With r2SCAN+U+rVV10, we obtain for Tl3MnIn3Cl8 (R-3m, no. 166) a magnitude of the spin contribution to the manganese magnetic moment in the presence of SOC of 4.52 Bohr magnetons and a net μ_spin (SOC) of 5.00 μB per formula unit.
Calculations on Ta3VW (C2/m, no. 12) with DFT (r2SCAN) yield a magnitude of the spin contribution to the vanadium magnetic moment in the presence of SOC of 1.38 Bohr magnetons.
With r2SCAN+U, we obtain for LiUCl5 (C2/c, no. 15) a magnitude of the spin contribution to the uranium magnetic moment in the presence of SOC of 1.77 Bohr magnetons and a net μ_spin (SOC) of 1.90 μB per formula unit.
Calculations on K2Na2US4 (C2/m, no. 12) with r2SCAN+rVV10 yield a magnitude of the spin contribution to the uranium magnetic moment in the presence of SOC of 1.77 Bohr magnetons.
With r2SCAN+U, we obtain for uranium(IV) oxide phosphate (Cmce, no. 64) a magnitude of the spin contribution to the uranium magnetic moment in the presence of SOC of 1.50 Bohr magnetons.
With DFT (r2SCAN), we obtain for Tl2AmP4O12 (I-4, no. 82) a magnitude of the spin contribution to the americium magnetic moment in the presence of SOC of 6.07 Bohr magnetons and a net μ_spin (SOC) of 6.78 μB per formula unit.
Calculations on RbBiNiCl6 (P312, no. 149) with r2SCAN+U+rVV10 yield a magnitude of the spin contribution to the nickel magnetic moment in the presence of SOC of 1.69 Bohr magnetons and a net μ_spin (SOC) of 2.00 μB per formula unit.
With r2SCAN+U, we obtain for SnVF4 (C2/c) a magnitude of the spin contribution to the vanadium magnetic moment in the presence of SOC of 2.25 Bohr magnetons.
Calculations on CoPt3 (Pmmm, no. 47) with DFT (r2SCAN) yield a magnitude of the spin contribution to the cobalt magnetic moment in the presence of SOC of 2.26 Bohr magnetons, a magnitude of the spin contribution to the platinum magnetic moment in the presence of SOC of 0.30 Bohr magnetons and a net μ_spin (SOC) of 3.00 μB per formula unit.
Calculations on Cs3PbU3Se8 (R-3m, no. 166) with r2SCAN+rVV10 yield a magnitude of the spin contribution to the uranium magnetic moment in the presence of SOC of 2.11 Bohr magnetons and a net μ_spin (SOC) of 6.67 μB per formula unit.
Calculations on La6Si2Sb (Immm, no. 71) with DFT (r2SCAN) yield a magnitude of the spin contribution to the lanthanum magnetic moment in the presence of SOC of 0.17 Bohr magnetons and a net μ_spin (SOC) of 2.28 μB per formula unit.
Calculations on Ag2PbMnBr8 (P2/m, no. 10) with r2SCAN+U+rVV10 yield a magnitude of the spin contribution to the silver magnetic moment in the presence of SOC of 0.22 Bohr magnetons, a magnitude of the spin contribution to the manganese magnetic moment in the presence of SOC of 4.48 Bohr magnetons and a net μ_spin (SOC) of 3.40 μB per formula unit.